Simulation summary

RPBE on rescaled r2SCAN geometries gives the B-H pair (interstitial B and interstitial H) in Mo [Im-3m] (108-site supercell, 2.51 Å apart, sharing 2 host neighbours, B beside 6 Mo, H beside 4 Mo) (remark: not checked against measurements) a binding energy (positive if they attract) of 0.066 eV.